formula  space group  system  method  result
AgIn5Se4S4  P-42m  at 600 K  r2SCAN+rVV10  phonon frequency below which 50% of the heat is carried 27 cm^-1; phonon frequency below which 90% of the heat is carried 74 cm^-1
BaGa₂Se₂S₂  No. 66  holes  r2SCAN+SOC  Seebeck coefficient at 600 K and a carrier concentration of 1e+18 cm⁻³ 619 uV/K; Seebeck coefficient at 600 K and a carrier concentration of 1e+19 cm⁻³ 422 uV/K; Seebeck coefficient at 600 K and a carrier concentration of 1e+20 cm⁻³ 230 uV/K; Seebeck coefficient at 600 K and a carrier concentration of 1e+21 cm⁻³ 75 uV/K